## the gas-phase dissociation CHF2CH2 → CH2=CF2 + H, parent molecule: 2,2-difluoroethyl radical
PBE0-D3(BJ)//ωB97X-D3(BJ) results
remark: not checked against measurements
BDE(0 K): 1.54 eV

## gas-phase AlCl(NH2)2 fragmentation yielding AlCl(NH2) and NH2
r2SCAN-D4//ωB97X-D3(BJ) results
remark: not checked against measurements
BDE(0 K): 4.31 eV

## dissociation of WO2Br2 into WOBr2 and O in the gas phase
PBE0-D3(BJ)//ωB97X-D3(BJ) results
remark: not checked against measurements; a ground state's spin is unsure
BDE(0 K): 6.87 eV

## gas-phase dissociation ZrCp(NH2)2 → ZrCp(NH2) + NH2
B2GP-PLYP-D3(BJ)//ωB97X-D3(BJ) results
remark: not checked against measurements
BDE(0 K): 4.36 eV

## gas-phase FSO3H fragmentation yielding SO2F and OH, parent molecule: fluorosulfonic acid
PBE0-D3(BJ)//ωB97X-D3(BJ) results
remark: not checked against measurements
BDE(0 K): 3.78 eV

## gas-phase dissociation InMe2(Me-amd) → InMe2 + Me-amd, Me-amd: N,N'-dimethylacetamidinato
B2GP-PLYP-D3(BJ)//ωB97X-D3(BJ) results
remark: not checked against measurements
BDE(0 K): 3.78 eV

## the gas-phase dissociation SiCl2(C2H4) → SiCl(C2H4) + Cl
PBE0-D3(BJ)//ωB97X-D3(BJ) results
remark: not checked against measurements
BDE(0 K): 4.51 eV

## gas-phase Mo(CO)5(N2) fragmentation yielding Mo(CO)4(N2) and CO
B2GP-PLYP-D3(BJ)//ωB97X-D3(BJ) results
remark: not checked against measurements
BDE(0 K): 1.71 eV

## gas-phase dissociation Ru(C4H6) → Ru + 1,3-C4H6, ligand: butadiene
CCSD(T)//ωB97X-D3(BJ) results
remark: not checked against measurements; some of this molecule's thresholds have a large triples correction; an atom's spin-orbit lowering may be too small
BDE(0 K): 2.47 eV

## gas-phase dissociation Te(NH2)(NEtMe) → Te(NEtMe) + NH2
PBE0-D3(BJ)//ωB97X-D3(BJ) results
remark: not checked against measurements
BDE(0 K): 2.13 eV

## gas-phase dissociation AlMe2(GeH3) → AlMe2 + GeH3
PBE0-D3(BJ)//ωB97X-D3(BJ) results
remark: not checked against measurements
BDE(0 K): 2.91 eV

## dissociation of ScOCl into ScCl and O in the gas phase
CCSD(T)//ωB97X-D3(BJ) results
remark: not checked against measurements; a ground state's spin is unsure
BDE(0 K): 7.11 eV

## gas-phase dissociation VO(OMe)2 → VO(OMe) + OCH3
PBE0-D3(BJ)//ωB97X-D3(BJ) results
remark: not checked against measurements
BDE(0 K): 4.11 eV

## the gas-phase dissociation NiF(acac) → NiF + acac, acac: acetylacetonato
ωB97M-V//ωB97X-D3(BJ) results
remark: not checked against measurements
BDE(0 K): 4.19 eV

## gas-phase ReF homolysis to Re and F
r2SCAN-D4//ωB97X-D3(BJ) results
remark: not checked against measurements; includes a large, rough spin-orbit shift; a ground state's spin is unsure
BDE(0 K): 4.74 eV

## loss of the allyl radical from gaseous Co(C3H5)
PBE0-D3(BJ)//ωB97X-D3(BJ) results
remark: not checked against measurements
BDE(0 K): 1.73 eV

## dissociation of HfH2F into HfH2 and F in the gas phase
ωB97M-V//ωB97X-D3(BJ) results
remark: not checked against measurements; a structure keeps a stray imaginary mode; spin-contaminated
BDE(0 K): 7.03 eV

## reaction Al(O2CH)(g) → Al(g) + O2CH(g)
B2GP-PLYP-D3(BJ)//ωB97X-D3(BJ) results
remark: not checked against measurements
BDE(0 K): 5.49 eV

## the gas-phase dissociation Ge2 → Ge + Ge, parent molecule: digermanium
B2GP-PLYP-D3(BJ)//ωB97X-D3(BJ) results
remark: not checked against measurements; an atom's spin-orbit lowering may be too small
BDE(0 K): 2.81 eV

## dissociation of WHCl into WCl and H in the gas phase
B2GP-PLYP-D3(BJ)//ωB97X-D3(BJ) results
remark: not checked against measurements
BDE(0 K): 2.97 eV

## dissociation of GaH2I into GaH2 and I in the gas phase
B2GP-PLYP-D3(BJ)//ωB97X-D3(BJ) results
remark: not checked against measurements
BDE(0 K): 3.32 eV

## the gas-phase dissociation RhCp(CO)(N2) → RhCp(CO) + N2
B2GP-PLYP-D3(BJ)//ωB97X-D3(BJ) results
remark: not checked against measurements; a ground state's spin is unsure
BDE(0 K): 1.21 eV

## gas-phase dissociation BH2(vinyl) → BH2 + C2H3
ωB97M-V//ωB97X-D3(BJ) results
remark: not checked against measurements
BDE(0 K): 5.07 eV

## gas-phase dissociation SnCl4(NCMe) → SnCl4 + MeCN, NCMe: acetonitrile
B2GP-PLYP-D3(BJ)//ωB97X-D3(BJ) results
remark: not checked against measurements
BDE(0 K): 0.32 eV

## gas-phase dissociation Ta(NtBu)Cl3 → Ta(NtBu)Cl2 + Cl
PBE0-D3(BJ)//ωB97X-D3(BJ) results
remark: not checked against measurements
BDE(0 K): 4.90 eV

## dissociation of NiCl2(AsH3) into NiCl(AsH3) and Cl in the gas phase
PBE0-D3(BJ)//ωB97X-D3(BJ) results
remark: not checked against measurements
BDE(0 K): 3.08 eV

## the gas-phase dissociation Ti(O)H → TiO + H
CCSD(T)//ωB97X-D3(BJ) results
remark: not checked against measurements; some of this molecule's thresholds have a large triples correction
BDE(0 K): 2.54 eV

## gas-phase dissociation MoCl4(OiPr) → MoCl3(OiPr) + Cl
PBE0-D3(BJ)//ωB97X-D3(BJ) results
remark: not checked against measurements
BDE(0 K): 2.41 eV

## dissociation of RhF6 into RhF5 and F in the gas phase
r2SCAN-D4//ωB97X-D3(BJ) results
remark: not checked against measurements
BDE(0 K): 2.73 eV

## gas-phase dissociation C2H3F → CH2=CF + H, parent molecule: fluoroethylene
B2GP-PLYP-D3(BJ)//ωB97X-D3(BJ) results
remark: not checked against measurements
BDE(0 K): 4.73 eV

## gas-phase dissociation SnHEt → SnEt + H
r2SCAN-D4//ωB97X-D3(BJ) results
remark: not checked against measurements
BDE(0 K): 2.54 eV

## the gas-phase dissociation TaCl3(OMe) → TaCl2(OMe) + Cl
r2SCAN-D4//ωB97X-D3(BJ) results
remark: not checked against measurements
BDE(0 K): 4.41 eV